DFT results

1. periclase (magnesium oxide), gold dopant on a magnesium site (Au$_{\mathrm{Mg}}$), M$_{tot}$ = 2 μ_B at q = +1, M$_{tot}$ = 1 μ_B at q = 0: HISS (remark: the spin is unsure) total mass-weighted distortion ΔQ (+1/0) 1.60 amu^½ Å, max. atomic displacement, +1/0 0.21 Å
2. bare, unpassivated (111) Cu$_{2}$O, surface Cu atom (bonded to O, and to Cl of the adsorbate; 0.7 Å below the adsorbate-free surface's top heavy atom; Cu-O 1.85 Å, Cu-adsorbate Cl 2.10 Å) beside reacted SiCl4 (split into Cl3Si (on Cu and O) and Cl (on Cu)), 0.81 nm⁻² coverage: PBEsol ΔSCF on r2SCAN+rVV10 geometries (remark: its lab check passed, but had no case like this; another termination may be more stable; the surface is metastable, as it has a lower form; includes a rearrangement of the slab; its calibration, in a metal, may not carry over; other products may be lower; less sure for a transition metal in a compound) Cu 2p3/2 binding energy (referenced to the vacuum level of the adsorbate-free surface, calibrated to one measured line) 937.71 eV
3. reactant complex of the gas-phase abstraction Rh(MeCp)(chd) + NH2 → Rh(cyclo[CH2CHCHCHCHCH])(MeCp) + NH3, doublet; chd: 1,3-cyclohexadiene: r2SCAN-D4//ωB97X-D3(BJ) (remark: not checked against measurements) relative enthalpy at 298 K (vs. separated reactants) -88.5 kJ mol⁻¹
4. HfO$_{2}$/SiO$_{2}$ gate stack on Si$_{0.75}$Ge$_{0.25}$(001) biaxially strained to Si, Si atom (bonded to 1 H at 1.48 Å, 2 Si at 2.35 Å and 1 Ge at 2.39 Å; bonded to the added H; 1.6 Å into the Si0.75Ge0.25 from the Si0.75Ge0.25/SiO2 interface at the channel's upper face) at a Si vacancy with added 2 H (charge -1; spin moment 1 μB; 2.5 Å into the Si0.75Ge0.25 from the Si0.75Ge0.25/SiO2 interface at the channel's upper face) in a stack: PBEsol ΔSCF on HSE06 geometries (remark: atoms' shifts narrowly missed their lab check; one small model of the interface; the alloy is an ordered stand-in; the frozen core made Si's shifts 12% too large in test molecules) initial-state contribution to the Si 2p core-level shift relative to the same atom without the defect -0.54 eV, Si 2p chemical shift due to final-state effects, relative to the same atom in the defect-free system 0.19 eV
5. hydroxylated α-Al2O3(0001), with 15.3 bridging OH per nm², gain peak (mostly the antisymmetric C-H stretch of CH3 bonded to C) in the infrared difference spectrum (after less before, reacting groups only, field normal to the surface, 20 cm-1 line width) of the step Ru(dmbd)(CO)3 → Ru(dmbd)(CO)2* + CO (dmbd = 2,3-dimethylbutadiene), 1.4 nm² cell: r2SCAN+rVV10 (remark: such values missed their lab check in r2SCAN+rVV10; the product may have lower forms) harmonic wavenumber 3123 cm^-1
6. SiH3SiH2 adsorbed on Si-terminated CoSi2(111) precovered with 9.0 Cl per nm², 1.12 nm² cell: RPBE//rev-vdW-DF2 (remark: the same calculation in rev-vdW-DF2 missed its lab check on clean surfaces; the layer rearranges into a higher form than its reference, and a lower one may exist; an adsorbed state may be short-lived; may include a further rebuilding of the surface) formation energy ΔE$_{f}$ with respect to gaseous SiH$_{4}$ and H$_{2}$ 2.38 eV
7. protonolysis reaction PtClF(CO)$_{2}$(g) + HF(g) → PtF$_{2}$(CO)$_{2}$(g) + HCl(g): transition-state theory with Eckart tunneling on ωB97M-V//ωB97X-D3(BJ) (remark: this method missed its lab check on rates) log10 of the bimolecular rate constant in cm³/(molecule·s) at 100 °C (high-pressure limit) -25.1, log10 of the bimolecular rate constant in cm³/(molecule·s) at 200 °C (high-pressure limit) -22.6, log10 of the bimolecular rate constant in cm³/(molecule·s) at 300 °C (high-pressure limit) -21.0, log10 of the bimolecular rate constant in cm³/(molecule·s) at 400 °C (high-pressure limit) -19.8
8. ZrCl$_{4}$ adsorbed on the bare (110) facet of Cu, molecular adsorption, coverage 0.93 nm⁻²: rev-vdW-DF2 (remark: the same calculation in r2SCAN+rVV10 missed its lab check) E$_{ads}$ (negative for stable adsorption) -2.08 eV
9. held-flat layered hexagonal AlN with O on the anion sublattice (6.25% of sites) and compensating vacancies on the cation sublattice (2.08% of sites), clamped to the wurtzite phase's (0001) plane at -2% biaxial strain, Al47N45O3 cell: r2SCAN (remark: not checked against measurements) ΔE vs. wurtzite film 568.3 meV per formula unit
10. lanthanum oxide (P$\bar{3}$m1), A-type structure, uniaxial tension along [2$\bar{1}$$\bar{1}$0], all other stress components relaxed: r2SCAN (remark: past the first instability in r2SCAN) interatomic distance of the most elongated La-O neighbor pair at 7.5% strain in tension 2.894 Å, interatomic distance of the most elongated La-O neighbor pair at 10% strain in tension 2.946 Å, interatomic distance of the most elongated La-O neighbor pair at 12.5% strain in tension 2.996 Å, interatomic distance of the most elongated La-O neighbor pair at 15% strain in tension 3.044 Å, interatomic distance of the most elongated La-O neighbor pair at 17.5% strain in tension 3.089 Å, interatomic distance of the most elongated La-O neighbor pair at 20% strain in tension 3.132 Å
11. an extra Sb atom in phosphosilicate glass with one P to eight Si, charge -1, Fermi level at mid-gap, mean over cells' lowest sites: HSE06 on r2SCAN geometries (remark: not checked against measurements; the glass is a bond-switching model) solution energy referenced to the isolated Sb atom 1.81 eV
12. *NH$_{3}$ → *NH$_{2}$ + *H on CO*-precovered Mo(110), 12.5 CO* nm⁻², slab cell with a surface area of 1.12 nm²: RPBE//rev-vdW-DF2 (remark: not checked against measurements) surface reaction energy ΔE, each adsorbate in its own cell 0.25 eV
13. sinoite (disilicon dinitride oxide), copper dopant on a silicon site (Cu$_{\mathrm{Si}}$), q = -3: r2SCAN average net Bader charge of 2 nitrogen atoms at a distance of 3.3 Å from the defect centre -2.33 e, Bader charge of one O atom 3.4 Å from the defect center -1.66 e, Bader charge of one N atom 3.4 Å from the defect center -2.34 e
14. clean Co(0001) single-crystal surface, ordered monolayer of the thiol C12H10S (R-SH → RS* + ½ H2, R = biphenyl-4-yl), Γ = 3.81 molecules nm⁻², 2/cell: optB88-vdW on rev-vdW-DF2 geometries (remark: this kind of calculation missed its lab check; such changes were mostly too negative; noisy by about 0.05 eV) coating-induced work function change -1.42 eV
15. P substituting for Mo at the coincidence interface of tetragonal MoSi2(110) with TiN(001), most stable site, one solute atom per 1.06 nm², matched at 6:12 surface cells, rotated by 1.7°, TiN strained by 2.7% and -3.8%: r2SCAN (remark: an idealized interface, with no sites tried inside the TiN) distance between the phosphorus solute and its closest silicon neighbor 2.31 Å, distance between the phosphorus solute and its closest molybdenum neighbor 2.65 Å, distance between the phosphorus solute and its closest titanium neighbor 2.71 Å, distance between the phosphorus solute and its closest nitrogen neighbor 3.14 Å, Bader partial charge of the P impurity atom -1.24 e, Voronoi atomic volume of segregated P 16.0 Å^3
16. Al2SbAs (P-4m2), interstitial O, an ordered alloy: HSE06 O–Al nearest-neighbour bond length for charge +1 1.81 Å, O–Al nearest-neighbour bond length for charge 0 1.81 Å, O–Al nearest-neighbour bond length for charge -1 1.83 Å, O–Al nearest-neighbour bond length for charge -2 1.99 Å